the S-decorated (11-21) grain boundary of Ru (interstitial site no. 1) was studied in r²SCAN (VASP, on a learned potential's structure, cutoff ev: 450, mesh ang: 32, semicore: True), where its E_seg per defect equals -0.94 eV and its grain-boundary energy γGB equals 0.31 J m⁻².
Within r²SCAN (our DFT code, on a learned potential's structure, mesh ang: 32), a Σ5(310) Mo GB with O_i at site 1 is found to have an E_seg per defect of -1.74 eV.